Simulation summary

hexagonal Cu3Al5 in P-6m2, #187 / r2SCAN meta-GGA / resistivity at 300 K: 8.3 μΩ cm
rhombohedral VNb2C2 in R-3m, #166 / r2SCAN meta-GGA / resistivity at 300 K: 17.9 μΩ cm